Simulation summary

Compound; Symmetry; Theory; Remark; ΔEf [eV/atom]
rhombohedral ZnSiS3; R-3, rhombohedral; PET-OMat-S+D3(BJ) (machine-learned potential); -; -0.66
LiCd2GaTe4; I-42m; DFT-r2SCAN; -; -0.65
tetragonal Bi3Sc4SbSe4; I4mm, tetragonal; SCAN; doubtful: it includes the strain energy of another functional's geometry; -1.16
tetragonal NaBVO4; I-4, tetragonal; TPSS; doubtful: it includes the strain energy of another functional's geometry; -2.24
trigonal VTa2SiC4; P3m1, trigonal; OFR2; -; -0.02
rhombohedral Al2Ga5As4Sb3; R3m, rhombohedral; DFT-r2SCAN; -; -0.35
triclinic barium bismuthate (BaBiO3); P-1, triclinic; vdW-DF2; -; -2.12
tetragonal lithium thioantimonate (Li3SbS4); I-42m, tetragonal; DFT (LDA); doubtful: it includes the strain energy of another functional's geometry; -0.92
PbSn3Te3Se; Amm2; MACE-MPA-0 (machine-learned potential); -; -0.36
tetragonal Sc2CrN3 (scandium chromium nitride); I4/mmm, tetragonal; rVV10; "not the ground state; doubtful: it includes the strain energy of another functional's geometry"; -1.48
tetragonal Zr2AlSb3 (zirconium aluminum antimonide); P-4m2, tetragonal; optB88-vdW; -; -0.58
triclinic AgSeO4; P-1, triclinic; MACE-MPA-0 (machine-learned potential); -; -0.59
tetragonal NaK2Cl3 (sodium potassium chloride); I4/mmm, tetragonal; PET-MAD-S 1.6 (machine-learned potential); -; -2.18
Mg2ZrS4; C2/m; DFT-PBEsol; -; -1.43
hexagonal Sc2N (scandium nitride); P6_3mc, hexagonal; MACE-MPA-0 (machine-learned potential); -; -1.29
CdY3N; Pm-3m; DFT (LDA); -; -1.06
orthorhombic Pt3CdO6 (platinum cadmium oxide); Cmmm, orthorhombic; r2SCAN+rVV10; doubtful: it includes the strain energy of another functional's geometry; -0.88
monoclinic InBiS3 (indium bismuth sulfide); C2/m, monoclinic; DFT (LDA); -; -0.61
monoclinic ordered Mg2Pd3Sb0.5As0.5; C2/m, monoclinic; optB88-vdW; doubtful: it includes the strain energy of another functional's geometry; -0.62
rhombohedral ordered PbSe0.8Te0.2; R-3m, rhombohedral; LAK; doubtful: it includes the strain energy of another functional's geometry; -0.65
rhombohedral Sc5Al2N7 (scandium aluminum nitride); R-3m, rhombohedral; DFT-r2SCAN; -; -1.91
rhombohedral ordered Cd0.25Hg0.75Se0.75Te0.25; R3m, rhombohedral; r2SCAN+SOC; -; -0.37
trigonal MgScPt2Ga2 intermetallic; P-3m1, trigonal; SCAN+rVV10; -; -1.07
orthorhombic TaCa2NO3; Cmcm, orthorhombic; WC; doubtful: it includes the strain energy of another functional's geometry; -2.76